crystal	space group	theory	volume [Å³/atom]
LaCa₂N₂	C2/m	HSE	22.3
IrCuAl2	P4/mmm	LDA	12.8